DFT results

PBEsol run on GaAs (gallium arsenide), 2 GPa finished: CBM effective mass = 0.04 m0 [measured: GaAs (F-43m) at ambient pressure: electron mass = 0.068 m_e (Γ valley)]